Simulation summary

HSE06 hybrid DFT run on Hg3ZnSe2Te2 (space group Pmm2) finished: calculated band gap = 0.3 eV
DFT (PBEsol) run on Al1 Ga2 N5 Sc2 (space group R3m) finished: volume = 10 Å³/atom
DFT (PBEsol) run on O3 Pb1 Zr1 (space group R-3) finished: static dielectric constant = 20 [observed: O3 Pb1 Zr1 (Pbam): static permittivity 110 (ceramic, 293 K, at 1 MHz)]
r2SCAN meta-GGA run on NaCa2PO (space group P4/mmm) finished: density = 2.645 g/cm³, mean distance to the nearest neighbour = 2.441 Å, lattice constant a = 4.640 Å, lattice constant c = 4.377 Å, mean distance from the P site to its 12 nearest neighbours = 3.220 Å
DFT-LDA run on K2O (space group Pnma) finished: calculated smallest direct gap = 2.145 eV
r2SCAN meta-GGA run on K3AuO2 (space group Ibam) finished: calculated smallest direct gap = 2.514 eV
r2SCAN meta-GGA run on Cd2Sn2SeTe3 (space group R3m) (remark: without LO-TO splitting) finished: highest zone-center phonon = 141 cm-1
PET-OMat-S (machine-learned potential) run on Al3 Pt1 Ti2 (space group R-3m) finished: shear modulus (Hill average) = 87.97 GPa, Young's modulus (Hill average) = 217.0 GPa, elastic constant C11 = 233.2 GPa, elastic constant C12 = 65.73 GPa, elastic constant C13 = 87.40 GPa, elastic constant C33 = 285.1 GPa
LAK run on Al1 Cd4 Ga1 Pd2 (space group P-6m2) finished: density of states within about 0.2 eV of the Fermi level = 0.212 states/eV per atom
r2SCAN meta-GGA run on Al1 As2 In3 N2 (space group Cm) finished: lowest optical phonon at the zone centre (negative if imaginary) = 44.02 cm⁻¹
DFT (PBEsol) run on B1 Br1 Mg2 N2 (space group C2/c), pressure: 4 GPa finished: volume = 14 Å³/atom
PET-MAD-S 1.6 (machine-learned potential) run on Mg1 Sc2 Zr1 (space group P4mm) finished: volume = 24 Å³/atom
MACE-MPA-0 (machine-learned potential) run on BaV2As2O11 (space group R-3m) finished: shear modulus (Hill average) = 33.30 GPa, Young's modulus (Hill average) = 85.80 GPa, elastic constant C11 = 151.3 GPa, elastic constant C12 = 78.03 GPa, elastic constant C13 = 37.40 GPa, elastic constant C33 = 68.89 GPa
PBEsol+D3(BJ) run on Ba2 Be1 N2 (space group I4/mmm), +1.5% [100] uniaxial strain, lateral dimensions fixed finished: lowest optical phonon at the zone centre (negative if imaginary) = 59.77 cm⁻¹
HSE06 hybrid DFT run on SrGeBr (space group R-3m) finished: volume = 32 Å³/atom
DFT (PBEsol) run on Pd1 Pt1 Zn1 (space group I4mm) finished: resistivity at 300 K = 4 μΩ cm